First-principles data

* Ca2RbKAsSb in P4mm, tetragonal: GW (G0W0 from LDA) computed lowest direct bandgap 2.048 eV
* Zn4S3Se in Cm, monoclinic: HSEsol computed lowest direct bandgap 2.871 eV
* chalcopyrite CuGaSe2 in I-42d, at 2 GPa: LDA computed lowest direct bandgap 0.254 eV [experiment: CuGaSe2 (chalcopyrite, I-42d) at ambient pressure: band gap = 1.65 eV (298 K)]
* AlInBAs3 in Pmn2_1, orthorhombic, in the InAlBP3 lattice: r²SCAN computed lowest direct bandgap 0.388 eV
* K2SbBr5 in C2: HSE06 computed lowest direct bandgap 2.542 eV
* CsPbIrH6 in P3m1, on the lattice of RbPbIrH6: PBEsol computed lowest direct bandgap 2.306 eV
* AgAsF4 in P4/mmm, tetragonal: HSE06 computed lowest direct bandgap 3.421 eV
* Bi2Ca4O in I4/mmm, tetragonal: LDA computed lowest direct bandgap 0.954 eV